Computed values

| compound | symmetry | system | theory | remark | magnetic moment [μB per atom] | experiment |
|---|---|---|---|---|---|---|
| ZnCrSi4O10 | P4/ncc | - | DFT (PBEsol) | - | 0.25 | - |
| Ag2Cr2SnS6 | C2/m, #12 | C2/m chemical order, 33% hetero-pairs | HSE06 hybrid DFT | - | 0.55 | - |
| O (oxygen) | P4_2/mnm, #136 | - | HSE06+D3(BJ) | doubtful: it relaxed to a cell whose proportions differ from the given one's by over 8% | 1.00 | - |
| MgVN2 | P63/mmc | - | r2SCAN meta-GGA | - | 0.23 | - |
| VSe (vanadium(II) selenide) | Cmcm, #63 | - | WC | - | 0.00 | - |
| MgCrF6 | R-3, #148 | - | OFR2 | - | 0.25 | - |
| hcp nickel | - | - | DFT (PBEsol) | - | 0.62 | Ni (fcc, Fm-3m): saturation moment per atom 0.6 μB |
| ZrMnPd6 | P4/mmm, #123 | - | DFT-LDA | - | 0.51 | - |
| TiFe2In | P4/mmm, #123 | +−+− spin arrangement | HSE06 hybrid DFT | - | 0.00 | - |
| TiV2SnS8 | P2/m, #10 | - | rVV10+SOC | - | 0.15 | - |
| MgV2O5 | Cmcm, #63 | +1.12% [001]/[100] shear strain | DFT (PBEsol) | - | 0.25 | - |
| BiCrO3 (bismuth chromite) | R3c, #161 | - | r2SCAN meta-GGA | not the ground state | 0.60 | BiCrO3 (C2/c): saturation moment per atom 0.01 μB (in a saturating field, approximate weak net moment of antiferromagnet, below 120 K) |